Computed values

* AuInCl4 [C2/m]: PBE+D3 (remark: doubtful) hole eff. mass (directional harmonic avg.) 3.735 m0
* Zr2TiSiO8 [Cmmm], uniaxial strain ∥ [100]: -2%: DFT-r2SCAN hole eff. mass (directional harmonic avg.) 1.931 m0, ΔE vs. the undeformed cell 5.302 meV atom⁻¹, uniaxial stress (tension positive) -7.796 GPa
* W3MoSe8 [P-6m2], (0001)-plane biaxial strain: -1%: GFN1-xTB (tight binding) hole eff. mass (directional harmonic avg.) 0.870 m0, ΔE vs. the undeformed cell 2.279 meV atom⁻¹, mean in-plane normal stress in the tension-positive convention -1.958 GPa
* ZrSnHf2Si4O16 [Immm]: DFT-PBE hole eff. mass (directional harmonic avg.) 1.771 m0
* RbBiO2 [R-3m]: mBJ hole eff. mass (directional harmonic avg.) 2.148 m0
* RbInZr2O6 [I-42m]: DFT-PBE hole eff. mass (directional harmonic avg.) 1.457 m0
* InAlN2 [P3m1]: DFT-PBEsol hole eff. mass (directional harmonic avg.) 0.401 m0, isotropic shear modulus μ (Hill approximation) 75.95 GPa, isotropic Young's modulus in the Voigt–Reuss–Hill (VRH) scheme 197.1 GPa, second-order elastic constant C11 263.8 GPa, second-order elastic constant C12 109.5 GPa
* Sr2TiSnO6 [Fm-3m], (001)-plane biaxial strain: +2%: DFT-PBEsol (remark: doubtful) hole eff. mass (directional harmonic avg.) 1.118 m0
* Y2InGaS6 [P-6m2]: DFT (LDA) (remark: doubtful: the gap is so narrow that the bands may be inverted) hole eff. mass (directional harmonic avg.) 0.582 m0
* In4TeSe2S [P3m1]: PBE+D3(BJ) (remark: doubtful: the gap is so narrow that the bands may be inverted) hole eff. mass (directional harmonic avg.) 0.081 m0
* LaYAl2O6 [R32], +2.4% uniaxial strain along [0001], other dimensions held: revPBE hole eff. mass (directional harmonic avg.) 1.633 m0
* GaAlN2 [P3m1], +1.5% uniaxial strain along [0001]: DFT-PBEsol hole eff. mass (directional harmonic avg.) 0.668 m0
* CsLuS2O8 [C2/m]: PBE+D3 (remark: doubtful) hole eff. mass (directional harmonic avg.) 4.805 m0
* ZrS2 [P21/c], -2.4% biaxial strain in the (001) plane: DFT-PBEsol hole eff. mass (directional harmonic avg.) 0.411 m0, ΔE vs. the undeformed cell 10.07 meV atom⁻¹, mean in-plane normal stress in the tension-positive convention -3.319 GPa
* GaInO3 [R32], -1.5% uniaxial strain along [0001]: DFT-PBEsol (remark: doubtful) hole eff. mass (directional harmonic avg.) 2.572 m0
* In2AlP3 [I-4m2], on the lattice of In2AlAs3: GLLB-SC hole eff. mass (directional harmonic avg.) 0.190 m0